1. XeF2 adsorbed on TiN(111), with a full layer of NH in the places of the next N, coverage 1.08 per nm², reacted: split into Xe (unbound) and 2 × F (on Ti), 2 Xe-F bonds opened: rev-vdW-DF2 (remark: an idealized termination) minimum F-Ti distance between adsorbate F and surface Ti 1.85 angstrom
2. nitrided SiO2 on (001) silicon, Si atom (bonded to 1 O at 1.64 Å, 1 F at 1.66 Å and 2 Si at 2.33 Å; bonded to the added F; 1.3 Å into the Si from the interface) at a regular Si-Si bond with added F (charge +1; 1.2 Å into the Si from the interface) in a stack: HSE06 ΔSCF (remark: atoms' shifts narrowly missed their lab check; one small model of the interface; the frozen core made Si's shifts 12% too large in test molecules) defect-induced shift in the Si 2p binding energy of the same atom 1.61 eV
3. amorphous phase of In-Ga-Zn-O with 1:2:1 cation stoichiometry, In atom (neighbours O at 2.10, 2.10, 2.10, 2.13 and 2.22 Å; nearest metal Ga at 2.99 Å), non-defective cell, melt-quench realization 2: HSE06 ΔSCF on r2SCAN geometries (remark: not checked against measurements; a learned potential made the glass) In 3d BE shift vs. mean In BE of the defect-free film 0.17 eV
4. the reaction Al(C2H5)3Cl* + Ta(CH3)3Cl* → Ta(C2H5)(CH3)3Cl* + Al(C2H5)2Cl* on Al-terminated Al3Ta(110): harmonic transition-state theory on RPBE//rev-vdW-DF2 (remark: the barrier may be too low, as DFT didn't follow the whole path; a much lower path may exist; an earlier saddle may be higher) log10 k_fwd (s⁻¹ per site, unit coverages) at 200 °C -11.5, log10 k_fwd (s⁻¹ per site, unit coverages) at 300 °C -7.4, log10 k_fwd (s⁻¹ per site, unit coverages) at 400 °C -4.5, log10 of the reverse rate constant in s⁻¹ at 300 °C, per site at unit coverages 3.1
5. gas-phase reaction Cr(tfac)3 → Cr(tfac)2 + tfac, tfac: trifluoroacetylacetonato: ωB97M(2)//PBE0-D3(BJ) (remark: not checked against measurements) bond dissociation enthalpy at 298 K 340.2 kJ mol⁻¹
6. fluorine substituting for oxygen in amorphous indium gallium zinc oxide (In:Ga:Zn = 4:1:1), at EF = E_CBM, against ½F2 and ½O2: DFT-HSE06 (remark: a learned potential made the glass; not checked against measurements; some sites trap no further electrons) SD of E_form over sites (charge state +1) 0.28 eV
7. clean W(110), reaction Mo(NMe2)4 → C8H23MoN4* + H* (by C-H scission; Mo(NMe2)4 = tetrakis(dimethylamido)molybdenum), supercell area of 1.13 nm²: r2SCAN+rVV10 (remark: other bonds change too) Bader charge on the reacting W atom in the transition state 0.19 e, Bader charge on the reacting C atom in the transition state 0.10 e, Bader charge on the reacting H atom in the transition state -0.10 e
8. Si-C bond breaking in the Si(OH)3-CH2SiH3 model cluster for SiC or SiCO (etchant: HF, solvent: water), no further explicit waters, etchant at 1 mol/L, associative path: LC-ωPBE-D3(BJ)/SMD//B3LYP-D4 (remark: this method missed its lab check; the change with temperature is unreliable) log10 of the pseudo-first-order Eyring rate constant per bond in s⁻¹ at 80 °C and 1 mol/L etchant -11.5
9. cyclo[C(CHCH2)CHCHCHCH] adsorbed on Ni(111): rev-vdW-DF2 (remark: this method missed its lab check) formation energy ΔEf with respect to gaseous CH4 and H2 5.80 eV
10. an extra Cl atom in amorphous WN, in one cell, at the most stable site, with nearby atoms W 2.44, W 2.47, W 2.48, N 2.63, N 2.70, N 2.79, W 3.00 Å away: DFT-r2SCAN (remark: a most stable site has a host atom moved to another place, and a lower one may have been missed; a learned potential made the glass) ω_min of the three Cl vibrational modes in the frozen-host approximation 257 1/cm, Cl vibrational frequency (host atoms fixed, middle of three modes) 289 1/cm, Cl vibrational frequency (frozen host, highest of three modes) 323 1/cm
11. niobium trialuminide (Al3Nb) (space group I4/mmm), native Al interstitial (Al_i), Al3Ti-type structure: DFT-r2SCAN (remark: not checked against measurements) migration volume ΔVm along [001] 4.5 Å3, Vineyard attempt frequency along c 4.1 THz, absolute value of the imaginary vibrational frequency at the transition state for the jump along the c axis 4.3 THz
12. amorphous HfO2 surface with OH at an areal density of 6.7 nm⁻², C atom (bonded to N and 2 C; one of 2 alike) of intact adsorbed benzotriazole, adsorbate coverage of 0.84 per nm²: HSE06 ΔSCF on r2SCAN+rVV10 geometries (remark: its lab check passed, but had no case like this; one small patch, and a learned potential made the glass) EB(C 1s) (adsorbate-free surface E_vac = 0, calibrated to one experimental line) 290.73 eV
13. phosphorus-doped oxide (PSG) with 1 P per 8 Si (Si32P4O74 cell), one Kr atom, site of lowest insertion energy in one supercell, nearest atom of the unperturbed glass 3.26 Å from its center, tightest contact Kr–O 3.29 Å: r2SCAN on r2SCAN+rVV10 geometries (remark: not checked against measurements; the glass is a bond-switching model) ΔE_sol (free gas → dissolved state, negative if exothermic) -0.05 eV
14. pair of neutral Na and Sn atoms in vacuum, lowest-energy electronic solution found, classical scattering integral over the repulsive part of the pair potential, energy as ECM: scalar-relativistic CCSD(T) (remark: not checked against measurements) momentum-transfer cross section at 100 eV 3.62 Å², momentum-transfer cross section at 300 eV 2.18 Å², momentum-transfer cross section at 1000 eV 1.06 Å², momentum-transfer cross section at 3000 eV 0.502 Å²
15. wurtzite GaN containing 33.3 at.% yttrium relative to total cations, (0001) film, εxx = εyy = 0%, single SQS cell (Ga32Y16N48): DFT-r2SCAN (remark: the same calculation in r2SCAN+rVV10 missed its lab check) ε∞ perpendicular to c 5.99, electronic contribution-only relative permittivity ε∞,33, 3 ∥ c 6.03
16. Mg-Hf co-doped wurtzite AlN with 8.33% Mg and 8.33% Hf on the cation sites, fully relaxed Al40Mg4Hf4N48 supercell, one special quasi-random structure: r2SCAN+rVV10 clamped static relative permittivity perpendicular to the c axis 8.32, static k value along c at fixed strain 10.76
17. non-crystalline In-Zn oxide of metal composition In:Zn = 1:1, In atom (bonded to 6 O; 2.90 Å from the defect) at interstitial H (charge -1; as H on metal; nearest metals In at 1.8 Å, In at 2.0 Å, In at 2.9 Å, In at 2.9 Å and In at 3.0 Å): DFT-r2SCAN (remark: not checked against measurements; a learned potential made the glass; usually not the lowest form at this charge; without the cell's charged background, about 0.2 eV higher per unit of positive charge; with the core hole its sign may differ) ΔEB(In 1s, initial state) with respect to the pristine-film In average -0.20 eV, change in the atom's initial-state In 1s binding energy on introducing the defect -0.01 eV
18. amorphous InGaZnO4 (cooled at 3 K/ps), O atom (bonded to 2 Ga and 2 Zn; 3.39 Å from the defect) at interstitial H (charge -1; as a hydroxyl; nearest metals Ga at 2.4 Å, Zn at 2.5 Å, Zn at 2.6 Å, In at 2.7 Å and In at 2.8 Å): HSE06 on r2SCAN geometries (remark: such values missed their lab check; a learned potential made the glass; metals trap two of the electrons, and in HSE06 such forms are almost never as stable as charge +1; includes a lasting rearrangement of the glass) ¹⁷O quadrupolar coupling constant C_Q 2.64 MHz
19. reaction [Ge(OH)5]⁻ + C3H4O4 ⇌ [Ge(C3H2O4)(OH)3(H2O)]⁻ + H2O in aqueous solution, ligand, in any protonation state: malonate: DLPNO-CCSD(T)/CBS//B3LYP-D4 plus ωB97M-V/SMD solvation with no outer waters (remark: not checked against measurements, and ωB97M-V/SMD's mean absolute error on binding constants is 8.1 log units) log_10 K (25 °C) 3.9
20. V3B4 (space group Immm), (010) single crystal, in-plane transport perpendicular to [100], fully diffuse surface scattering (p = 0): r2SCAN + a Boltzmann size-effect model (remark: not checked against measurements; its bulk resistivity comes from a calculation that missed its lab check) ρ(295 K) of a square wire, w = h = 5 nm 29.3 μΩ·cm, ρ(295 K) of a square wire, w = h = 10 nm 19.8 μΩ·cm, ρ(295 K) of a square wire, w = h = 20 nm 15.0 μΩ·cm
21. gaseous GeCl2(dmae), name: dichloro(2-dimethylaminoethoxo)germanium: ωB97M-V//ωB97X-D3(BJ) (remark: not checked against measurements) adiabatic ionization energy (AIE) 5.84 eV
22. Al-doped m-Hf0.5Zr0.5O2 (P21/c), 12.5 cat% Al, with 3.12% compensating O vacancies, in-plane cell vectors of the polar phase's (111) plane scaled by -2% biaxial strain, own orientation of lowest energy, one special quasi-random Hf14Zr14Al4O62 cell: r2SCAN+rVV10 (remark: the monoclinic phase is strongly distorted) effective coordination number (ECN) of O 3.0, average bond distance of O to its bonded neighbors 2.068 angstrom
23. Si(110) with adsorbed H covering the rest of the surface, band of the rock of GeH3 bonded to Si (mixed with the motion of the slab's own bonds; 2 modes per cell) at the reacting site before the step GeH3* → GeH* + H2(g) (at two bonded surface atoms (Si-GeH3 and Si-H)), simulation cell of 1.3 nm²: r2SCAN+rVV10 (remark: not checked against measurements; this method's intensities are noisy on Si and Ge, and weak ones by twofold or more) integrated IR absorption intensity per cell, polarised along the surface normal 1.6 km/mol
24. clean Mo(110), reaction SiH3(NiPr2) → SiH2(NiPr2)* + H* (SiH3(NiPr2) = (diisopropylamino)silane) at a full inhibitor layer of (dimethylamino)trimethylsilane (bound by SiMe3(NMe2) → SiC5H14N* + ½ H2; 2.0 per nm²), 1.54 nm² supercell, gas pressure 10 Pa: transition-state theory on rev-vdW-DF2//r2SCAN+rVV10 (remark: not checked against measurements; an upper limit; the inhibitors move aside, over an unknown barrier; with estimated vibrations) log10 of the reactive sticking probability at 250 °C 0.0
25. nitrogen-decorated oxygen vacancy close to the a-Al2O3/bixbyite-In2O3(001) interface, 0.1 Å into the a-Al2O3 from interface 1: DFT-r2SCAN (remark: one site in one model; a nearby site is lower; a lower state of another sort isn't counted; a lower structure may be missing; includes a wider rearrangement of the stack; not checked against measurements) binding energy of N relative to a free N atom (positive if bound), charge state +2 before and after binding 3.34 eV, binding energy relative to an isolated N atom (positive when bound) with the Fermi level at the valence band maximum of bixbyite In2O3 4.05 eV, binding energy with respect to free atomic nitrogen for a mid-gap Fermi level in bixbyite-type In2O3 (positive means favourable) 3.34 eV
26. ZrF4 (β polymorph), (100) surface, reaction Zr(CH3)2* + F* + Al(CH3)3(g) → Zr(CH3)3* + AlF(CH3)2(g) at a top Zr atom (originally bonded to 6 F), cell area 1.54 nm²: HSE06-D3(BJ)//r2SCAN+rVV10 (remark: not checked against measurements) energy of reaction for ligand uptake 0.93 eV
27. Al3Ni5 (space group Cmmm), exchange of a host Ni atom with a neighboring Ni vacancy, atom moves 2.64 Å from the 4e to the 4h nickel site, a shift of (0.03, -0.25, 0.5) in direct coordinates, axes chosen with a shorter than b: RPBE (remark: not checked against measurements) activation barrier for the jump 1.76 eV, reverse barrier height Eb(reverse) 1.64 eV
28. O vacancy plus 2 H near the a-SiO2/a-InGaZnO4 heterointerface, model 2, 1.2 Å into the a-InGaZnO4 from interface 1: DFT-r2SCAN (remark: one site in one model; the defect moves or rebonds away from this site; a nearby site is lower; a lower structure may be missing; the passivant doesn't stay bonded at the defect; an unsure charge correction; not checked against measurements) energy gained by binding 2 separate interstitial H atoms from 5.0 Å into a-InGaZnO4 (positive if bound), EF at the top of the a-InGaZnO4 valence band 1.14 eV, E_bind (>0 if bound) with respect to 2 separate H_i at 5.0 Å inside a-InGaZnO4, EF at the a-InGaZnO4 conduction-band minimum 1.14 eV
29. Al3Os2 (space group I4/mmm), O interstitial defect (O_i): DFT-PBEsol (remark: not checked against measurements) formation energy relative to the most stable O site in the extreme Os-rich limit, where a native defect has zero formation energy 0.03 eV, formation energy relative to the most stable O site in the extreme Al-rich limit, where a native defect has zero formation energy 1.68 eV, formation energy above that of the most favorable O site, for chemical potentials at the middle of their allowed range 0.85 eV
30. B interstitial at the coincidence-site-lattice interface between B20 CoSi(001) and Ti-terminated TiN(111), area per solute 1.15 nm², supercell with 6:15 surface cells, rotation angle 0°, in-plane strains in TiN of 1.5% and -2.4%: RPBE (remark: the same calculation in r2SCAN missed its lab check; an idealized interface, with no sites tried inside the TiN; the interface was relaxed in a higher electronic state; the conductor would break within itself first) change in ideal work of separation per segregant atom, Rice-Wang thermodynamic model, segregant on the CoSi fracture surface (negative if embrittling) 0.76 eV
31. gas-phase DEA channel Ta(SH)5 + e⁻ → Ta(SH)4⁻ + SH: B2GP-PLYP-D3(BJ)//ωB97X-D3(BJ) (remark: not checked against measurements; a ground state's spin is unsure) 0 K thermochemical threshold energy 1.36 eV
32. the aqueous cleavage of the B-O bond of B(OH)2-OSi(OH)3 (a cluster model of borosilicate glass) by H2PO4⁻, 3 further explicit waters, etchant at 1 mol/L, associative path: B3LYP-D4/C-PCM (remark: this method missed its lab check) Gibbs free energy increase at 25 °C between the two points that define the ωB97M-V barrier 42.0 kJ mol⁻¹